First-principles data

According to HSE06, Ge substituting for I (site 2 of 2) in a sheet of LiInI4O12 (1 in 8) (remark: doubtful) has an electron affinity of 5.82 eV.